Computed values

When a bilayer of α-In2Se3 (fourfold side down) on α-In2Se3 (fourfold side up) in AcBbA AbBcA stacking (compressive normal stress of 8 GPa across the layers, letters run bottom to top, capital letters denote anions) is calculated with rev-vdW-DF2 (remark: not checked against measurements; a layer's own planes slip at some shifts, so it may keep its form only by symmetry; the stacking is a saddle in r2SCAN+rVV10 once the layers' own planes may shear; sensitive to the choice of valence shells), the energy (enthalpy) relative to AcBbA BcCaB stacking is 650.09 meV per unit cell and the distance from the top atomic plane of the lower layer to the bottom atomic plane of the upper layer is 3.154 Å.
We ran rev-vdW-DF2 on r2SCAN+rVV10 geometries on the reaction Si-O + HF → Si-F + H-O of one molecule with one Si-O bond in amorphous MgSiO3 (lowest found in a search over such bonds) (remark: the same calculation in r2SCAN+rVV10 missed its lab check on reaction energies; a learned potential made the glass; the search is unsure in glasses with a metal) and found that its Δ_rE relative to the infinitely separated molecule and glass, negative if exoergic is -1.20 eV.
We ran ωB97M-V//ωB97X-D3(BJ) on the gas-phase fragmentation of PbS₂⁺ to S⁺ and neutral PbS (remark: not checked against measurements) and found that its dissociation energy at 0 K is 2.74 eV.
When a substitutional Mo impurity in diamond cubic elemental silicon (space group #227) (neutral defect with 2 unpaired electrons) is calculated with HSE06 (partly with r2SCAN force constants) + T-matrix and Boltzmann transport (remark: the same calculation in r2SCAN missed its lab check; leaves out scattering by the defect's spin or reorientation; from a small supercell, whose images affect the defect strongly), the κ_ph (T = 300 K, n_def = 1 × 10¹⁷ cm⁻³) is 173 W m⁻¹ K⁻¹, the lattice thermal conductivity at room temperature for a defect concentration of 1 × 10¹⁸ cm⁻³ is 166 W m⁻¹ K⁻¹, the lattice thermal conductivity (LTC) with 1 × 10^19 defects/cm^3 at room temperature is 137 W m⁻¹ K⁻¹ and the lattice heat conductivity for 1 × 10²⁰ defects per cubic centimetre at room temperature is 74.1 W m⁻¹ K⁻¹.
When an O atom (bonded to 2 In, 1 Ga and 1 Zn; to 2 In and 1 Ga without the defect; 3.46 Å from the defect) at an O vacancy (charge 0; the missing O was bonded to 1 In, 2 Ga and 1 Zn; nearest metals In at 1.7 Å, Ga at 2.0 Å, Zn at 2.1 Å, Ga at 2.2 Å and In at 3.7 Å) in In-Ga-Zn oxide (amorphous, 3:1:2 metal atomic ratio) is calculated with LAK on r2SCAN geometries (remark: such values missed their lab check; a learned potential made the glass; it may ionize in a larger cell), the ¹⁷O QCC (C_Q) is 4.57 MHz.
We ran ωB97M-V//ωB97X-D3(BJ) on the gas-phase dissociation BF3⁺ → BF2 + F⁺ (remark: not checked against measurements; unsure, as CCSD(T) disagrees; may be wrong, to judge by measurements) and found that its dissociation energy at 0 K is 9.55 eV.
We ran optB88-vdW//r2SCAN+rVV10 on the reaction F* + aniline → NHPh* + HF on a-HfO₂ (F coverage: 6.7 nm⁻²) (slab cell with a surface area of 1.19 nm²) (remark: not checked against measurements; one patch of a glass that a learned potential made; the slab has a lower form) and found that its reaction energy before product desorption, relative to the separated reactants is -0.03 eV, its reaction energy to the fully separated products, referenced to the separated reactants is 1.08 eV and its byproduct desorption energy, E_des is 1.10 eV.
We ran ωB97M-V/SMD//B3LYP-D4 on the aqueous cleavage of the Si-N bond of Si(OH)-NH at a corner of the cage Si4(NH)6, whose other corners bear H (a cluster model of silicon nitride) by acid hydrolysis with H3O⁺ (extra explicit waters: 3, etchant: 1 M, mechanism: associative) (remark: this method missed its lab check) and found that its ΔG of the reactant complex vs. separated reactants (25 °C) is -16.8 kJ mol⁻¹, its G(TS1) − G(separated reactants) for Si–O formation at 25 °C is 2.3 kJ mol⁻¹, its ΔG(INT) vs. separated reactants (adduct, 25 °C) is -11.3 kJ mol⁻¹ and its Gibbs free energy of the product complex relative to the separated reactants at 25 °C is -120.4 kJ mol⁻¹.
When a suspended 0.65 nm diameter [100]-oriented nanowire of Ta (tantalum metal) (space group #229) (temperature 300 K, axial current flow, 6 atoms in the 1D unit cell) is calculated with PBEsol on rescaled r2SCAN geometries (remark: not checked against measurements), the ballistic conductance is 7.35 G₀, the area-specific ballistic conductance G_bal/A is 1.76 ×10¹⁵ S/m², the area-normalized ballistic conductance relative to bulk is 0.952 and the σ/σ_bulk (same constant τ) is 0.893.
When reacted SiCl4 (split into Cl2Si (on Co) and 2 × Cl (on Co and Si)) on bare CoSi2(111), ending in a Si-Co-Si trilayer (coverage 0.91 per nm²) is calculated with r2SCAN on r2SCAN+rVV10 geometries (remark: other products may be lower), the electron work function (EWF) with adsorbate is 5.09 eV.
When the monoclinic P21/c phase of ZrO₂ with 12.5% of its cations replaced by La, one adjacent cation plane after another along the c axis of the polar phase, and 3.12% of its O atoms removed for charge neutrality (unstrained Zr₂₈La₄O₆₂ supercell) is calculated with r2SCAN meta-GGA (remark: not checked against measurements), the smallest pseudocubic lattice constant is 5.203 Å, the median of the three pseudocubic lattice parameters is 5.277 Å and the longest pseudocubic lattice parameter is 5.383 Å.
When interstitial P in β-MoSi2 (space group P6222) is calculated with DD-RSH-CAM (remark: a lower state may be missing; a further charge may be stable; this method missed its lab check), the highest thermodynamically stable charge state is 0.00 e and the lowest value of q among the stable charge states is -1 e.
When the reaction Ru(cymene)(chd)(g) + 32 O3(g) → Ru(s) + 16 CO2(g) + 11 H2(g) + 32 O2(g) (chd: 1,3-cyclohexadiene, cymene: p-cymene) is calculated with CCSD(T) with measured sublimation enthalpies, the ΔH_rxn(298 K) is -114.20 eV.
We ran HSE06 on r2SCAN geometries on an interstitial Mg atom in a-SiOₓ (x = 1.5) (charge q = +1, E_F − E_VBM = E_g/2, mean of the per-cell minimum-energy sites) (remark: not checked against measurements; the glass is a bond-switching model; the glass settled further in some cells) and found that its solution energy (atomic Mg reference) is -0.12 eV.
We ran r2SCAN+rVV10 on the reaction [C2H3O2]* + Hf(NMe2)4 → NMe2* + [C2H3O2]Hf(NMe2)3 (Hf(NMe2)4 = tetrakis(dimethylamido)hafnium) at a full inhibitor layer of acetic acid (bound by AcOH + OH* → C2H3O2* + H2O; 3.4 per nm²) on a-SiO₂ slab with 4.1 surface OH per nm² (slab cell with a surface area of 1.45 nm²) (remark: not checked against measurements; from a constrained structure, not a true saddle; one patch of a glass that a learned potential made; the slab has a lower form) and found that its apparent activation energy relative to the separated reactants is -0.97 eV and its energy barrier with respect to the adsorbed state is 0.12 eV.
We ran r2SCAN meta-GGA on H at an interstitial site in amorphous Ga-Zn oxide (Ga:Zn = 5:1 at. ratio) (site-averaged value) (remark: a learned potential made the glass; not checked against measurements; leaves out levels buried in the valence band, so may be too shallow; some of its traps are shallow in r2SCAN, and may ionise in a larger cell) and found that its filled Kohn-Sham defect level relative to the conduction band minimum (charge -1, as a hydroxyl beside two trapped electrons) is -1.23 eV.
When an In atom (bonded to 5 O; to 6 O without the defect; 2.41 Å from the defect) at an O vacancy (charge 0; the missing O was bonded to 1 In, 1 Ga and 1 Zn; nearest metals Ga at 1.7 Å, Zn at 1.8 Å, In at 2.4 Å, Zn at 3.2 Å and In at 3.4 Å) in a-InGaZnO₄ is calculated with r2SCAN meta-GGA (remark: not checked against measurements; a learned potential made the glass; with the core hole its sign may differ), the In 1s binding energy shift without final-state effects, relative to the In average in the defect-free film is 0.22 eV and the defect-induced initial-state shift in the In 1s binding energy of the same atom is 0.57 eV.
When the reaction AlMe3 → AlMe2* + Me* (AlMe3 = trimethylaluminium) at a full inhibitor layer of (dimethylamino)trimethylsilane (bound by SiMe3(NMe2) → SiC5H14N* + ½ H2; 2.0 per nm²) on bare W(110) (1.48 nm² cell, gas at 10 Pa) is calculated with transition-state theory on optB88-vdW//r2SCAN+rVV10 (remark: not checked against measurements; the product can fall back, so it assumes a further step that takes 1 s; with estimated vibrations), the log10(r_net / s⁻¹) per site at 150 °C, competing reactions neglected is 0.5, the log10(r_net / s⁻¹) per site at 250 °C, competing reactions neglected is -2.5 and the log10(r_net / s⁻¹) per site at 350 °C, competing reactions neglected is -4.5.
When the aqueous reaction of H₃PO₄ with the Si model cluster SiH₃-SiH₃ that cleaves its Si–Si bond (with 3 extra water molecules treated explicitly, 1 mol L⁻¹ etchant, direct pathway involving no adduct) is calculated with ωB97M-V/C-PCM//B3LYP-D4 (remark: this method missed its lab check), the Gibbs energy of activation at 25 °C taken as the largest increase from the reactants or any preceding minimum is 136.8 kJ mol⁻¹ and the per-bond log10 TST rate (rate in s⁻¹) for 1 M etchant at T = 25 °C is -11.2.
When tetragonal (P42/nmc) ZrO2 with Mo on 6.25% of the cation sites and compensating vacancies on 3.12% of the cation sites (stress-free, one quasi-random Zr29Mo2O64 cell) is calculated with HSE06 on r2SCAN+rVV10 geometries (remark: the same calculation in r2SCAN+rVV10 missed its lab check), the ΔE relative to the polar Pca2_1 phase is -7.5 meV per formula unit.
We ran r2SCAN meta-GGA on a near-interface O vacancy in a-Al₂O₃/β-Ga₂O₃(2̄01) (3.1 Å into the amorphous Al2O3 from interface 1, total charge +1, reaction: H in the O vacancy → the vacancy + H on a nearby anion) (remark: one path at one site in one model; not checked against measurements) and found that its backward barrier is 0.17 eV.
When a Be substitutional on Ti in anatase (titania) is calculated with DD-RSH-CAM, the transition level ε(4+/+) measured from the VBM is 1.92 eV and the transition level ε(4+/+) measured down from the CBM is 2.74 eV.
When an O atom (bonded to 2 In and 1 Ga; 3.36 Å from the defect) at interstitial H (charge -1; as H on metal; nearest metals Zn at 1.5 Å, In at 2.0 Å, In at 3.3 Å, Zn at 3.6 Å and In at 3.7 Å) in amorphous In-Ga-Zn oxide (In:Ga:Zn = 1:1:2) is calculated with LAK on r2SCAN geometries (remark: such values missed their lab check; a learned potential made the glass; usually not the lowest form at this charge; includes a lasting rearrangement of the glass), the ¹⁷O QCC (C_Q) is 4.21 MHz.
We ran HSE06 on r2SCAN geometries on an O atom (bonded to 3 In and 1 Ga; 3.44 Å from the defect) at interstitial H (charge -1; as a hydroxyl; nearest metals In at 2.4 Å, In at 2.5 Å, Ga at 2.8 Å, In at 2.9 Å and In at 3.0 Å) in amorphous ternary oxide containing indium and gallium in a mole ratio of 1 to 1 (remark: such values missed their lab check; a learned potential made the glass; it may ionize in a larger cell; metals trap two of the electrons, and in HSE06 such forms are almost never as stable as charge +1; includes a lasting rearrangement of the glass) and found that its ¹⁷O QCC (C_Q) is 2.33 MHz.
When the reaction W((CH3)3CN)(N(CH3)2)* → W(N(CH3)2)* + (CH3)3CN* on Si-terminated tetragonal WSi2(112) is calculated with harmonic transition-state theory on rev-vdW-DF2 (remark: this method missed its lab check on barriers), the log10 k_f(200 °C) in s⁻¹ is -4.6, the log10 k_f(300 °C) in s⁻¹ is -1.7, the log10 k_f(400 °C) in s⁻¹ is 0.4 and the log10 of the reverse rate coefficient in s⁻¹ per surface site at 300 °C, for unit coverages of the reacting species is -0.4.
We ran PBE0-D3(BJ)//ωB97X-D3(BJ) on the gas-phase electron-impact dissociative ionization Rh(NH₂)₃ + e⁻ → NH₂⁺ + Rh(NH₂)₂ + 2e⁻ (remark: not checked against measurements) and found that its 0 K thermochemical limit for the reaction is 13.95 eV.
We ran PBEsol ΔSCF on r2SCAN+rVV10 geometries on an N atom (bonded to H and 2 C) of gaseous N,N'-di-tert-butylacetamidine (HtBu-amd) (one molecule in free space) and found that its N 1s CEBE (vs. vacuum, calibrated to one measured line) is 404.62 eV and its XPS chemical shift of N 1s vs. N bonded to 3 H in NH₃(g) is -0.90 eV.
We ran PBE0-D3(BJ)/SMD//B3LYP-D4 on Al–O bond cleavage in the Al silicate cluster model [Al(OH)₃-OSi(OH)₃]⁻ by HF₂⁻ in aqueous solution (plus 3 explicit H2O, etchant conc. 1 M, route beginning with attachment of the incoming group to the metal) (remark: this method missed its lab check; the change with temperature is unreliable; continuum solvation is poor at so high a charge; the metal has fewer neighbors than in many solids, so may react far more easily than its film; the metal may hold too few waters; ωB97M-V's barriers on metals are below measured ones; forms with a further bridge, which can be much lower, were left out) and found that its per-bond log10 TST rate (rate in s⁻¹) for 1 M etchant at T = 80 °C is 5.8.
When the reaction Zr(HCOO)2* + F* + HCOOH(g) → Zr(HCOO)3* + HF(g) at a top Zr atom (originally bonded to 6 F) on β-ZrF4(100) (1.54 nm² cell) is calculated with r2SCAN+rVV10 (remark: not checked against measurements), the reaction energy of the ligand's uptake is -0.44 eV.
We ran rev-vdW-DF2 on single Fe atom on free-standing monolayer 1H-TaS₂ with one S of the top layer substituted by O (landing site when arriving from above, periodic 48-atom sheet) and found that its work function on the side with the atom is 5.71 eV.
We ran r2SCAN+rVV10 on ZB AlN containing 16.7% zinc and 16.7% hafnium (cation basis) (0 GPa, Al₃₂Zn₈Hf₈N₄₈ quasirandom supercell, single configuration) and found that its effective coordination number of aluminum is 4.0, its average bond distance of Al to its bonded neighbors is 1.899 Å, its effective coordination number of hafnium is 4.0, its average bond distance of Hf to its bonded neighbors is 2.037 Å, its effective coordination number of zinc is 3.9 and its average bond distance of Zn to its bonded neighbors is 2.040 Å.
We ran PBE0-D3(BJ)//ωB97X-D3(BJ) on the gas-phase dissociative electron attachment e⁻ + SiF3(NEt2) → SiF3⁻ + NEt2 (remark: not checked against measurements) and found that its 0 K thermochemical limit for the reaction is 2.00 eV.